Al5P3BiSb (space group R3m, rhombohedral)
functional: r2SCAN+rVV10
volume per atom: 24 Å^3/atom

Pb2CdBeP4 (space group I-4, tetragonal)
functional: PBE0
calculated band gap Eg: 1.1 eV